Computed values

compound  symmetry  case  theory  remark  result
HP-LaPdSn  -  -  vdW-DF-cx  -  density of states within about 0.2 eV of the Fermi energy 0.303 states/eV per atom
Cr<sub>7</sub>Ir  I4/mmm  -  PBEsol+SOC  doubtful  density of states within about 0.2 eV of the Fermi energy 0.883 states/eV per atom; largest local spin magnetic moment μ<sub>spin</sub> 1.746 Bohr magnetons; maximum absolute site-resolved orbital moment m<sub>orb</sub> 0.095 Bohr magnetons
Mo<sub>2</sub>IrSi<sub>3</sub>  P4/mmm  -  rev-vdW-DF2  -  density of states within about 0.2 eV of the Fermi energy 0.630 states/eV per atom
Ti<sub>3</sub>TaSi<sub>2</sub>  Cmmm  -  MS1  -  density of states within about 0.2 eV of the Fermi energy 0.738 states/eV per atom
Sc<sub>2</sub>CoAg  P4/mmm  -  r2SCAN meta-GGA  -  density of states within about 0.2 eV of the Fermi energy 0.595 states/eV per atom; Fermi-surface average of v<sub>F</sub> 4.742 10⁵ m/s; spin polarisation in the vicinity of the Fermi level 18.99 %; largest local spin magnetic moment μ<sub>spin</sub> 1.381 Bohr magnetons
titanium(II) selenide  P6<sub>3</sub>/mmc  +1% [0001] uniaxial strain, lateral dimensions fixed  r2SCAN meta-GGA  -  density of states within about 0.2 eV of the Fermi energy 0.606 states/eV per atom; Fermi-surface average of v<sub>F</sub> 2.416 10⁵ m/s; strain energy 1.281 meV per atom; applied uniaxial stress (σ > 0 for tension) 2.478 GPa
V<sub>6</sub>Sn<sub>2</sub>O  P-3m1  -  r2SCAN meta-GGA  -  density of states within about 0.2 eV of the Fermi energy 0.593 states/eV per atom
ZnSnBi2  R3m  -  HSE06 hybrid DFT  -  density of states within about 0.2 eV of the Fermi energy 0.095 states/eV per atom
LaNiGe  P4/nmm  same cell size and shape as LaRuGe  HSE06 hybrid DFT  -  density of states within about 0.2 eV of the Fermi energy 0.549 states/eV per atom
Ti<sub>4</sub>Fe  I4/m  at p = 12 GPa  rev-vdW-DF2  -  density of states within about 0.2 eV of the Fermi energy 1.196 states/eV per atom
Hf2S  P63/mmc  +2.4% biaxial strain in the (10-10) plane, other dimensions held  HSE06 hybrid DFT  doubtful  density of states within about 0.2 eV of the Fermi energy 0.389 states/eV per atom
Si<sub>5</sub>C<sub>3</sub>  R3m  -  mBEEF  -  density of states within about 0.2 eV of the Fermi energy 0.152 states/eV per atom